formula & symmetry & functional & theoretical energy band gap [eV] \\
\hline
GaIn3AlN5 & R3m & HSE06 hybrid DFT & 1.2 \\